Sb₂CrS₆ in P1̄, Se_S defect (next to 1 Cr and 2 Sb), 1 out of 24 by r²SCAN+rVV10 => DOS within ~0.4 eV of E_F 0.307 states/eV per atom, total magnetization of the cell 9.793 μ_B, highest spin magnetic moment among all atomic sites 2.927 μ_B
tetragonal YSi₂, Ag_Y defect, dopant: Ag, 10% by r2SCAN => DOS within ~0.4 eV of E_F 0.414 states/eV per atom
ScV2AlO6 in R3, neutral H interstitial, 40-atom cell by r2SCAN (remark: doubtful: the cells may differ in a second way, such as a distortion that only some of them made, so their differences needn't come from the stated change) => DOS within ~0.4 eV of E_F 0.221 states/eV per atom
LaAl₄ in Immm by TM => DOS within ~0.4 eV of E_F 0.482 states/eV per atom
Sr₃SbO₆ in R3̄, K_Sr defect (site 1 of 2), 1 out of 12 by LDA (remark: doubtful: the average over energy may be far from the value at the Fermi level itself, and can even change the other way) => DOS within ~0.4 eV of E_F 0.843 states/eV per atom
In₁₂Se₁₅S in R3m by LDA => DOS within ~0.4 eV of E_F 0.182 states/eV per atom
AlB2-type ScB₂, Ca_Sc defect, 1 out of 8 by PBEsol => DOS within ~0.4 eV of E_F 0.297 states/eV per atom
Ru₂RhAl₃ in P3̄m1, V_Ru× defect, cell size N_atoms = 36 by r2SCAN => DOS within ~0.4 eV of E_F 0.446 states/eV per atom
Co₂NiCuAl₄ in Pmm2, Ru_Co defect (site 1 of 2), 1 out of 8 by r2SCAN => DOS within ~0.4 eV of E_F 0.373 states/eV per atom
Al₄Zr₂C₅ in R3̄m, As_Al defect (site 2 of 2), 1 out of 12 by r2SCAN => DOS within ~0.4 eV of E_F 0.089 states/eV per atom
BaRh₆Ge₄ in P6̄m2, Ba_Rh× defect (5-fold site), cell size N_atoms = 33 by HSE06 => DOS within ~0.4 eV of E_F 0.318 states/eV per atom
TiNi₂Al in P6₃/mmc, Zn_Al defect, 1 out of 8 by LDA => DOS within ~0.4 eV of E_F 0.707 states/eV per atom
Ti2Ta2Co in I4/mmm by SOGGA => DOS within ~0.4 eV of E_F 1.147 states/eV per atom, spin polarisation in the vicinity of the Fermi level -1.37 %, highest spin magnetic moment among all atomic sites 0.410 μ_B
La4As3Se in P2/c by HSE06 => DOS within ~0.4 eV of E_F 0.233 states/eV per atom
MgLa₂Zn₄Si₃ in C222 by r2SCAN => DOS within ~0.4 eV of E_F 0.302 states/eV per atom
YRh₂Zn₃ in P6/mmm, V_Rh× defect, cell size N_atoms = 36 by r2SCAN => DOS within ~0.4 eV of E_F 0.545 states/eV per atom